Simulation summary

When conduction electrons in B1 O2 Rb1 (space group R-3c, no. 167) is calculated with HSE06 with spin–orbit coupling, the S at carrier concentration 1e+18 cm⁻³ and T = 300 K is -413 μV/K, the S at carrier concentration 1e+19 cm⁻³ and T = 300 K is -221 μV/K and the S at carrier concentration 1e+20 cm⁻³ and T = 300 K is -73 μV/K.
When O12 Sc6 Se1 (space group R-3, no. 148) is calculated with r2SCAN, the per-axis rms displacement of Sc atoms from equilibrium at 0 K is 0.041 Å, the per-axis rms displacement of Se atoms from equilibrium at 0 K is 0.030 Å and the per-axis rms displacement of O atoms from equilibrium at 0 K is 0.053 Å.
We ran r2SCAN on Nd2 Zn17 (space group R-3m, no. 166) and found that its Eliashberg coupling constant λ is 0.27, its share of the total EPC constant due to the three lowest-frequency phonon branches is 10 %, its superconducting Tc without 4f moments is 0.00 K, its SC transition temperature including gap anisotropy in the absence of 4f moments is 0.00 K, its renormalized Sommerfeld coefficient γ0(1 + λep) is 11 mJ/(K² mol of formula units) and its DOS at EF summed over both spin channels is 0.20 per eV per atom.
When BeP2 (space group C2/c) is calculated with r²SCAN with spin–orbit coupling (remark: The undoped crystal's own electrons and holes change the coefficient by 10 μV/K or more up to 10¹⁸ per cm³ at 900 K, and the second set's often at heavier doping and lower temperature too. Those values hang on the gap, and on giving electrons and holes the same relaxation time. r2SCAN usually makes a gap too narrow. HSE06 gives these bands a gap of 1.53 eV), the 600 K intrinsic carrier concentration is 3.6e+15 cm⁻³ and the 900 K intrinsic carrier concentration is 2.2e+17 cm⁻³.
When ZnAl2O4 spinel is calculated with r2SCAN, the slope of the VB edge energy vs. temperature at T = 300 K in a fixed cell is 0.19 meV/K, the ZPR_v at fixed lattice constants is 308 meV and the electron–phonon renormalisation of the valence band maximum at 300 K with fixed lattice parameters is 332 meV.
When rhombohedral AgBiSe2 is calculated with r2SCAN, the strongest IR peak position is 62 1/cm, the absolute infrared intensity of the most intense band is 844 km/mol, the total integrated IR intensity is 1721 km/mol and the highest infrared-active longitudinal optical mode frequency is 160 1/cm.
When Ag2 Al1 Te3 (space group Cc, no. 9) (at 300 K) is calculated with r²SCAN+rVV10 (remark: metallic, and in good metals electrons carry most of the heat; the lattice part leaves out scattering by electrons, so may be too high), the grain-interior phonon thermal conductivity parallel to a at 100 nm grain size is 0.81 W m-1 K-1, the lattice thermal conductivity along the b axis within a single 100 nm grain is 0.80 W m-1 K-1 and the phonon thermal conductivity in the c direction inside one 100 nm grain is 0.93 W m-1 K-1.
We ran r²SCAN with spin–orbit coupling on holes in beta1-NiZn (space group P4/mmm, no. 123) (remark: The undoped crystal's own electrons and holes change the coefficient by 10 μV/K or more up to 10²¹ per cm³ at 300 K, up to 10²¹ at 600 K and up to 10²¹ at 900 K, and the second set's often at heavier doping and lower temperature too. Those values, of which some even have their sign reversed, hang on the overlap, and on giving electrons and holes the same relaxation time) and found that its S at carrier concentration 1e+18 cm⁻³ and T = 600 K is -7 μV/K, its S at carrier concentration 1e+19 cm⁻³ and T = 600 K is -7 μV/K, its S at carrier concentration 1e+20 cm⁻³ and T = 600 K is -7 μV/K and its S at carrier concentration 1e+21 cm⁻³ and T = 600 K is -7 μV/K.